trigonal CuAgRu (P3m1)
functional: PW91
remark: doubtful
mean carrier speed at the Fermi energy: 3.764 10⁵ m/s

hexagonal VZr2 (P-6m2)
functional: DFT (r2SCAN)
remark: doubtful
mean carrier speed at the Fermi energy: 2.702 10⁵ m/s

L12 SnPd3, on the lattice of Pd3Ga
functional: WC
mean carrier speed at the Fermi energy: 2.629 10⁵ m/s

hexagonal HfN (P63/mmc)
functional: revPBE
remark: doubtful
mean carrier speed at the Fermi energy: 5.146 10⁵ m/s

InBi (P4/nmm), -1.2% uniaxial strain along [001]
functional: PBEsol+SOC
mean carrier speed at the Fermi energy: 4.831 10⁵ m/s

Ni2SnBi (P-6m2)
functional: revPBE
remark: doubtful
mean carrier speed at the Fermi energy: 6.165 10⁵ m/s

tetragonal PbSn2La (P4/mmm)
functional: DFT (PBE)
remark: doubtful
mean carrier speed at the Fermi energy: 5.418 10⁵ m/s

L12 InAg3, at 15 GPa
functional: SCAN
mean carrier speed at the Fermi energy: 13.91 10⁵ m/s

trigonal WRuC2 (P3m1)
functional: DFT (r2SCAN)
mean carrier speed at the Fermi energy: 3.288 10⁵ m/s

monoclinic ordered Sn0.5Ge0.5 (C2/m), +4.5% biaxial strain in the (010) plane
functional: DFT (LDA)
remark: doubtful
mean carrier speed at the Fermi energy: 9.571 10⁵ m/s

orthorhombic TaScLa2 (Pmm2), on the lattice of La2ScV
functional: DFT (LDA)
mean carrier speed at the Fermi energy: 2.303 10⁵ m/s

NiAs-type AlP, +1% biaxial strain in the (0001) plane
functional: DFT (PBE)
mean carrier speed at the Fermi energy: 6.415 10⁵ m/s
average in-plane stress (tensile positive): 1.839 GPa